| crystal | symmetry | case | theory | remark | spin density integrated over the atom's Voronoi cell [electrons] |
|---|---|---|---|---|---|
| diamond cubic Si | Fd-3m | Se on Si's site next to a vacancy of Si, charge -1, spin 1/2, about Cs symmetry, nucleus: Si with 4 Si at 2.37 to 2.43 Å, 2.43 Å from the atom with the most spin, mean of 2 alike | PBEsol on HSE06 geometries | not a gapped ground state in this method; sensitive to the k-mesh | 0.038 |
| monoclinic HfO2 | - | carbon on the oxygen site (C_{O}), charge +1, spin 1/2, on the O site with 3 Hf at a mean 2.08 Å, about C1 symmetry, nucleus: Hf with 6 O at 2.07 to 2.25 Å and 1 C at 2.20 Å, 2.2 Å from the atom with the most spin | DD-PBE0 on HSE06 geometries | - | 0.017 |
| 4H-SiC | - | chromium on the silicon site (Cr_{Si}), 4H polytype, charge +1, spin 1/2, on the hexagonal site of Si, about C1 symmetry, nucleus: Si with 4 C at 1.87 to 1.91 Å, 3.11 Å from the atom with the most spin | DD-PBE0 on HSE06 geometries | - | 0.011 |
| β-Si3N4 | - | phosphorus–vacancy complex (P_{Si}–V_{N}), charge -3, spin 1/2, on the N site with 3 Si at a mean 1.74 Å, about Cs symmetry, nucleus: Si with 4 N at 1.63 to 1.78 Å, 4.07 Å from the atom with the most spin | PBEsol on HSE06 geometries | its atoms moved far from the named sites | 0.015 |